Calculations on the reaction Ni(CH2CHCH2)(Cp)* → Ni(CH2CHCH2)* + (Cp)* on Ni/Si-terminated NiSi(111) precovered with 13.0 Si per nm² (cell cross-section 1.16 nm^2) with rev-vdW-DF2 (remark: this method missed its lab check on clean surfaces' barriers; DFT didn't follow the whole path) yield an ETS − EIS, with the adsorbed reactant as initial state of 0.79 eV, a reverse barrier referenced to the products adsorbed separately of 2.93 eV and a saddle-point energy with respect to the gaseous reactant of 0.14 eV.

Calculations on the reaction CH3OH* → CH3O* + H* on Al-terminated γ-TiAl(110) with optB88-vdW//rev-vdW-DF2 (remark: the same calculation in rev-vdW-DF2 missed its lab check) yield an ETS − EIS, with the adsorbed reactant as initial state of 0.34 eV and a saddle-point energy with respect to the gaseous reactant of -0.39 eV.

With r2SCAN+rVV10//rev-vdW-DF2, we obtain for CH₂CCH_ad → CHCCH_ad + H_ad on PtSi (011) (Si-terminated, axes b < a < c) (remark: the same calculation in rev-vdW-DF2 missed its lab check) an ETS − EIS, with the adsorbed reactant as initial state of 1.05 eV.

Calculations on the dissociation of Rh(acac)2* into Rh(CH₃C(O)CHC(CH₂)O)(acac)* and H* on the Rh(211) surface (acac: acetylacetonate) with RPBE//rev-vdW-DF2 yield an ETS − EIS, with the adsorbed reactant as initial state of 0.61 eV.

With r2SCAN+rVV10//rev-vdW-DF2, we obtain for the reaction (Cp)* → CHCHCHCHCH* on Ni-terminated δ-Ni2Si(100) (axes b < a < c) (remark: the same calculation in rev-vdW-DF2 missed its lab check) an ETS − EIS, with the adsorbed reactant as initial state of 1.11 eV.

Calculations on the reaction Al(C2H5)2Cl* → Al(C2H5)2* + Cl* on Al-terminated Al3Ti(110) with r2SCAN+rVV10//rev-vdW-DF2 (remark: the same calculation in rev-vdW-DF2 missed its lab check; only an estimate, as no saddle converged; the top lies below the separated reactants or products) yield an ETS − EIS, with the adsorbed reactant as initial state of -0.04 eV and a saddle-point energy with respect to the gaseous reactant of -1.37 eV.

With RPBE//rev-vdW-DF2, we obtain for the conversion of adsorbed Ti(NH₃)F₂ to adsorbed Ti(NH₂)(HF)F on the N/Ti-terminated TiN(100) surface (remark: probably too high; only an estimate, as no saddle converged) an ETS − EIS, with the adsorbed reactant as initial state of 2.34 eV.

With r2SCAN+rVV10//rev-vdW-DF2, we obtain for F atom transfer from adsorbed SiCl₂F₂ to the Si-terminated TaSi₂(101̄2) surface, leaving SiCl₂F* (remark: the same calculation in rev-vdW-DF2 missed its lab check; the saddle is mainly another motion than the bond's breaking) an ETS − EIS, with the adsorbed reactant as initial state of 0.73 eV and a saddle-point energy with respect to the gaseous reactant of 0.38 eV.

With RPBE//rev-vdW-DF2, we obtain for the reaction CH2NH2* → CH2* + NH2* on Mo(111) an ETS − EIS, with the adsorbed reactant as initial state of 0.79 eV.

Calculations on the reaction Al(C2H5)2(CH3)* → Al(C2H5)(CH3)* + C2H5* on Al-terminated Al3Ta(110) with optB88-vdW//rev-vdW-DF2 (remark: the same calculation in rev-vdW-DF2 missed its lab check) yield an ETS − EIS, with the adsorbed reactant as initial state of 0.23 eV and a saddle-point energy with respect to the gaseous reactant of -1.08 eV.

Calculations on the elementary step CH₂C(CH)O* + * → CH₂C(C)O* + H* on Pt(111) with optB88-vdW//rev-vdW-DF2 (remark: the same calculation in rev-vdW-DF2 missed its lab check) yield an ETS − EIS, with the adsorbed reactant as initial state of 0.59 eV.

With optB88-vdW//rev-vdW-DF2, we obtain for the elementary step WO₂F₂* + * → WOF₂* + O* on W(110) (remark: the same calculation in rev-vdW-DF2 missed its lab check) an ETS − EIS, with the adsorbed reactant as initial state of 0.24 eV and a saddle-point energy with respect to the gaseous reactant of -3.46 eV.

With RPBE//rev-vdW-DF2, we obtain for I atom transfer from adsorbed Al(C₂H₅)I₂ to the Al-terminated θ-CuAl₂(001) surface, leaving Al(C₂H₅)I* an ETS − EIS, with the adsorbed reactant as initial state of 0.21 eV and a saddle-point energy with respect to the gaseous reactant of -0.87 eV.

With rev-vdW-DF2, we obtain for the elementary step CH₃CO* + * → CH₃C* + O* on Ir(211) (remark: this method missed its lab check) an ETS − EIS, with the adsorbed reactant as initial state of 1.24 eV.

Calculations on Cl atom transfer from adsorbed Si₂Cl₆ to the Si-terminated NiSi₂(111) surface, leaving SiCl₂SiCl₃* with rev-vdW-DF2 (remark: this method missed its lab check) yield an ETS − EIS, with the adsorbed reactant as initial state of 0.63 eV and a saddle-point energy with respect to the gaseous reactant of 0.14 eV.

Calculations on O atom transfer from adsorbed OSiO to the Si-terminated CoSi₂(111) surface, leaving SiO* with optB88-vdW//rev-vdW-DF2 (remark: the same calculation in rev-vdW-DF2 missed its lab check) yield an ETS − EIS, with the adsorbed reactant as initial state of 1.35 eV.